Compound, Space group, System, Method, Remark, Result
YSc4GaN6, Cm, ε_biax = +1% in the (100) plane, PET-OMat-S (machine-learned potential), -, strain energy 2.867 meV/atom; average in-plane stress (tensile positive) 3.846 GPa
Hg4SeTe3, R3m, -0.5% uniaxial strain along [0001], AM05, -, "strain energy 0.164 meV/atom; σ (uniaxial, tension positive) -0.278 GPa"
GdAgGe, P-62m, ε_biax = +0.8% in the (0001) plane, PET-OMat-S (machine-learned potential), -, strain energy 0.821 meV/atom; average in-plane stress (tensile positive) 0.757 GPa
ferroelectric lithium tantalate, -, +0.5% [11-20] uniaxial strain, DFT-LDA, -, "strain energy 0.164 meV/atom; σ (uniaxial, tension positive) 1.045 GPa"
BaSrCaMgSi2O8, P3m1, +1.5% [0001] uniaxial strain, DFT (PBE), -, "strain energy 1.763 meV/atom; σ (uniaxial, tension positive) 2.984 GPa"
ordered Ge0.25Si0.75O2, C2, -0.5% [010] uniaxial strain, DFT (PBEsol), -, "strain energy 0.141 meV/atom; σ (uniaxial, tension positive) -0.226 GPa"
Ge2Sb2Te5, Cm, -2.4% uniaxial strain along [010], SevenNet-0 (machine-learned potential), -, "strain energy 5.850 meV/atom; σ (uniaxial, tension positive) -2.421 GPa"
RuNi2AgAl4, R-3m, "+3.6% biaxial strain in the (0001) plane, other dimensions held", PET-OMat-S (machine-learned potential), -, strain energy 35.80 meV/atom; average in-plane stress (tensile positive) 10.79 GPa
ordered Hf0.5Zr0.5Sn0.5Ge0.5O4, Pm, "uniaxially strained by -1.5% along [001], zero transverse strain", PET-OMat-S (machine-learned potential), -, "strain energy 2.185 meV/atom; σ (uniaxial, tension positive) -3.905 GPa"
YbMg2Sb2, P-3m1, -1.5% biaxial strain in the (0001) plane, DFT (PBEsol), 4f levels left out, strain energy 4.048 meV/atom; average in-plane stress (tensile positive) -1.601 GPa
Sb2SSeI2, Pmn21, ε_biax = -3% in the (001) plane, PBE+D3(BJ), -, strain energy 8.303 meV/atom; average in-plane stress (tensile positive) -1.512 GPa
RuCoNi, Cm, "+2.4% (100) biaxial strain, out-of-plane dimension fixed", SevenNet-0 (machine-learned potential), -, strain energy 19.77 meV/atom; average in-plane stress (tensile positive) 10.46 GPa
ordered TiSi0.5Ge0.5, Pmmm, "uniaxially strained by +1.6% along [100], zero transverse strain", MACE-MPA-0 (machine-learned potential), -, "strain energy 2.128 meV/atom; σ (uniaxial, tension positive) 2.766 GPa"
ordered Ta1.6Nb0.4C, C2/m, +1.5% [100] uniaxial strain, PET-OMat-S (machine-learned potential), -, "strain energy 3.032 meV/atom; σ (uniaxial, tension positive) 4.329 GPa"
ordered InP0.5As0.5, Cm, +2% [100] uniaxial strain, MACE-MPA-0 (machine-learned potential), -, "strain energy 2.405 meV/atom; σ (uniaxial, tension positive) 1.360 GPa"
B1 lead selenide, -, ε_biax = +0.5% in the (111) plane, DFT-LDA, -, strain energy 0.285 meV/atom; average in-plane stress (tensile positive) 0.381 GPa
SnPbGe2, P-4m2, -0.75% [100] uniaxial strain, DFT (PBE), -, "strain energy 0.300 meV/atom; σ (uniaxial, tension positive) -0.406 GPa"
ordered AlSb0.25P0.25As0.5, Pm, +1.5% [001] uniaxial strain, r2SCAN meta-GGA, -, "strain energy 1.878 meV/atom; σ (uniaxial, tension positive) 1.685 GPa"
HfNi4Sn, F-43m, ε_biax = +2% in the (001) plane, PET-OMAD-S (machine-learned potential), -, strain energy 6.549 meV/atom; average in-plane stress (tensile positive) 3.913 GPa
Pb4SnSe5, I4/mmm, -1% biaxial strain in the (001) plane, DFT (PBE), -, strain energy 2.488 meV/atom; average in-plane stress (tensile positive) -1.351 GPa
cadmium chromium sulfide thiospinel, -, ε_biax = -0.5% in the (001) plane, PET-OMat-S (machine-learned potential), -, strain energy 0.244 meV/atom; average in-plane stress (tensile positive) -0.425 GPa
Zr2CN, P4/mmm, +0.75% [100] uniaxial strain, DFT-LDA, doubtful: it includes the strain energy of another functional's geometry, strain energy 2.239 meV/atom
RuCoNi2Si8, P2/m, -1.5% biaxial strain in the (001) plane, PET-OMat-S (machine-learned potential), -, strain energy 3.758 meV/atom; average in-plane stress (tensile positive) -2.757 GPa
alpha-cesium chloride, Pm-3m, ε_biax = +1.5% in the (110) plane, DFT (PBE), -, strain energy 1.024 meV/atom; average in-plane stress (tensile positive) 0.348 GPa
SiGe, Pmma, -2% biaxial strain in the (010) plane, rSCAN, -, strain energy 10.92 meV/atom; average in-plane stress (tensile positive) -4.146 GPa
YScIn2N4, Cm, strained +1.5% in shear between [001] and [010], optB88-vdW, -, strain energy 0.914 meV/atom; σ_shear 1.480 GPa
chalcopyrite magnesium silicon nitride, I-42d, +1.6% [001] uniaxial strain, DFT (PBEsol), -, "strain energy 0.673 meV/atom; σ (uniaxial, tension positive) 1.298 GPa"
Ni2Cu3Al5, P4/mmm, strained +3% in shear between [001] and [100], PET-OMat-S (machine-learned potential), -, strain energy 3.287 meV/atom; σ_shear 2.749 GPa
GeSb2SeTe3, -, "sheet, +1.5% biaxial strain in its plane", PET-MAD-S 1.6 (machine-learned potential), -, strain energy 2.582 meV/atom; mean in-plane stress (σxx + σyy)/2 (negative in compression) 1.263 N/m
BiSb3Te6, R3m, "+1% (0001) biaxial strain, out-of-plane dimension fixed", PBE+D3(BJ), -, strain energy 1.887 meV/atom; average in-plane stress (tensile positive) 0.940 GPa
Nb3V3As2, R32, +0.8% [11-20] uniaxial strain, DFT (PBE), -, "strain energy 0.613 meV/atom; σ (uniaxial, tension positive) 1.710 GPa"
ordered Sn0.75Ge0.25O2, Immm, -0.75% [010] uniaxial strain, PET-MAD-S 1.6 (machine-learned potential), -, "strain energy 0.672 meV/atom; σ (uniaxial, tension positive) -2.591 GPa"